DFT results

Hf2NiSi2 (P4/mbm, #127), neutral nickel-site vacancy, 30-atom cell, from the pure elements by HSE06 (remark: doubtful: it includes the strain energy of another functional's geometry) => formation energy E_f 3.00 eV
NbSeBr3 (P2/c, #13), neutral niobium-site vacancy, 40-atom cell, from the pure elements by rVV10 => formation energy E_f 3.91 eV
Hf5In3 (P63/mcm), neutral Hf vacancy (8-fold site), 32-atom cell, In-rich by r²SCAN => formation energy E_f 1.72 eV
Pt3Cu2Al2 (R3m), Ag substituting for Pt (next to 3 Al, 3 Cu and 6 Pt), 16.7% Ag by BEEF-vdW => D(E) averaged from about 0.4 eV below to about 0.4 eV above E_F 0.431 states/eV per atom
Al6C3N2 (R-3m) by GGA-PBEsol => lattice constant a 3.259 Å, c 40.32 Å [experimental value: a = 3.248 Å]
Mn3Fe2Co (Cmm2, #35) by GGA-PBEsol => cell volume per atom 10.7 Å^3/atom
Sr6Ru3O14 (P3, #143), iridium dopant on a ruthenium site (site 2 of 3), 1 in 6 by BLYP (remark: not the ground state) => D(E) averaged from about 0.4 eV below to about 0.4 eV above E_F 0.381 states/eV per atom, DOS spin polarization near E_F -13.89 %, net spin magnetisation per cell 10.64 μB, highest spin magnetic moment among all atomic sites 1.762 μB
Mg5Pd4In4 (I4/m, #87), (110) surface, 8.6 Å film by r²SCAN => work function Φ 3.99 eV
Ti4N (Pm-3m), neutral Ti vacancy (12-fold site), 35-atom cell, N-rich by MACE-MPA-0 (machine-learned potential) => formation energy E_f 0.90 eV
Hf2TiSe6 (P-31m), sheet, 1 layer by rVV10 => conduction band minimum below the vacuum level 5.32 eV
CuRh2Sn2 (Pmma, #51), neutral copper-on-rhodium antisite (11-fold site), 30-atom cell by HSE06 => D(E) averaged from about 0.4 eV below to about 0.4 eV above E_F 0.322 states/eV per atom
Sc2ZrGa2 (P4/mbm, #127), tin dopant on a gallium site, 1 in 12 by PET-OMAD-S (machine-learned potential) => substitution energy E_sub -0.19 eV
BaIrZnIn (R3m), Cu substituting for Zn, 1 in 8 by SevenNet-0 (machine-learned potential) => substitution energy E_sub 0.41 eV
MoAl (Fd-3m, #227), (001) surface, 7.7 Å film by GGA-PBEsol => surface energy σ 2.57 J m-2
Ta3Ge2 (P4/mbm, #127) by HSE03 => computed bandgap 0.00 eV
MgNi6In5 (C2/m, #12), (100) surface, 19.6 Å film by HSE06 => work function Φ 4.57 eV
In4AlAs5 (I-4) by GGA-PBEsol => bulk elastic modulus 58 GPa
PdPbF6 (R-3m, #166) by GGA-PBEsol => electron band mass 0.66 m_e
ScPd14Zn (P4/mmm, #123), neutral palladium-site vacancy (site 4 of 5), 32-atom cell by OFR2 => D(E) averaged from about 0.4 eV below to about 0.4 eV above E_F 1.083 states/eV per atom
Y3Sb2Te (P-3m1, #164) by GGA-PBEsol => D(E) averaged from about 0.2 eV below to about 0.2 eV above E_F 0.306 states/eV per atom, G_VRH 38.20 GPa, polycrystalline Young's modulus (Hill) 95.94 GPa, stiffness matrix element C11 114.4 GPa, stiffness matrix element C12 33.46 GPa, stiffness matrix element C13 49.44 GPa
LaIrIn2 (Cmcm, #63), (001) surface, 12.2 Å film by rev-vdW-DF2 => work function Φ 3.97 eV
LuPdAl (P-62m, #189), (10-10) surface, 18.6 Å film by GGA-PBEsol => D(E) averaged from about 0.2 eV below to about 0.2 eV above E_F 0.693 states/eV per atom
MoRu5Co (P3m1, #156), tungsten dopant on a molybdenum site (next to 3 Co, 6 Mo and 3 Ru), 25% W by r²SCAN => D(E) averaged from about 0.4 eV below to about 0.4 eV above E_F 0.920 states/eV per atom, DOS spin polarization near E_F -5.64 %, net spin magnetisation per cell 6.055 μB, highest spin magnetic moment among all atomic sites 1.783 μB
CaPS3, selenium dopant on a phosphorus site in a sheet, 1 in 6 by r²SCAN (remark: doubtful: the cell's symmetry or starting geometry may have kept it from a lower structure) => highest spin magnetic moment among all atomic sites 0.165 μB